DFT results

DFT (r2SCAN) predicts that PdAu8In2 (C2/m) has a resistivity–mean free path product along the worst axis of 13.4 ×10⁻¹⁶ Ω m².
DFT (r2SCAN) gives NbPt₂ (Immm, No. 71) a B0 of 264 GPa.
r²SCAN+rVV10 predicts that TlGeBr2Cl (Cm) has a Vzz at the Tl nucleus of -4.31 ×10²¹ V/m², a quadrupole asymmetry parameter for thallium of 0.33, a Vzz at the Ge nucleus of -3.87 ×10²¹ V/m², a quadrupole asymmetry parameter for germanium of 0.15, a modulus of the germanium nuclear quadrupole coupling e²Qq/h of 18.3 MHz and a max. NQR freq. (Ge) of 3.05 MHz.
r²SCAN+rVV10 predicts that Sb-121 Mossbauer data on AsBa₅OSb₂ (Cmc2₁, No. 36) has a mean isomer shift δ with respect to InSb of 0.87 mm/s.
r²SCAN+rVV10 gives As₅Sn₆ (C2/m, No. 12) an interband contribution to ε2 at 0.5 eV of 86, an interband contribution to ε2 at 0.75 eV of 62, an interband contribution to ε2 at 1 eV of 57, an interband contribution to ε2 at 1.25 eV of 51, an interband contribution to ε2 at 1.5 eV of 42 and an interband contribution to ε2 at 2 eV of 34.
DFT (r2SCAN) predicts that La2Ir4GaGe3 (P-4m2) has an interband contribution to ε2 at 3 eV of 14 and an interband contribution to ε2 at 5 eV of 9.7.
DFT (r2SCAN) gives Y3Fe6Co2Ni (R-3m) a magnetic moment of 1.47 μ_B/atom.
DFT (r2SCAN) gives Ga₆ScY₂ (P6/mmm, No. 191) an atomic volume of 20.1 Å3/atom.
DFT (r2SCAN) gives Au₅CaGa₂ (Immm, No. 71) a modulus of the gallium nuclear quadrupole coupling e²Qq/h of 35.7 MHz and a max. NQR freq. (Ga) of 18.1 MHz.
DFT (r2SCAN) predicts that In₆MgSn (P4/mmm, No. 123) has an unscreened Drude ħω_p of 8.51 eV, a smallest eigenvalue of the unscreened plasma frequency tensor of 8.45 eV, a lowest volume plasmon energy Ep of 11.44 eV, a plasmonic quality factor −ε1/ε2 at 633 nm of 2.4, a solar-weighted absorptance of an optically thick sample of 10 % and a visible light transmittance of a 10 nm film of 13 %.
hybrid DFT (HSE06) gives Cl₆PaRb₂ (P3̄m1, No. 164) a computed band gap of 3.38 eV.
DFT (r2SCAN) predicts that Ba₂Li₂NpS₅ (C2/m, No. 12) has an atomic volume of 24.6 Å3/atom.
r²SCAN+rVV10 gives Ca₂Te₆Y₃ (C2/m, No. 12) a reflectance at 450 nm of 34 %, a reflectance at 550 nm of 26 %, a reflectance at 633 nm of 21 % and a reflectance at 650 nm of 21 %.
DFT (r2SCAN) predicts that Au₄Ga₄Mg₅ (I4/m, No. 87) has a real dielectric function ε1(633 nm) of -26 and an imaginary part of the dielectric function at 633 nm of 23.
r²SCAN+rVV10 predicts that Na5InCl8 (Cmmm) has a Vzz at the In nucleus of 3.83 ×10²¹ V/m², a quadrupole asymmetry parameter for indium of 0.06, a modulus of the indium nuclear quadrupole coupling e²Qq/h of 71.5 MHz and a max. NQR freq. (In) of 11.9 MHz.
DFT (r2SCAN) predicts that Mg13Ir (C2/m) has a B0 of 49 GPa.